Within DFT (r2SCAN), the C-H interstitial pair in Co (Fm-3m) (108-site supercell, 3.56 Å apart, sharing 1 host neighbour, C beside 6 Co, H beside 6 Co) is found to have a magnetic moment on the C atom of 0.14 μB and a magnetic moment on the H atom of 0.01 μB.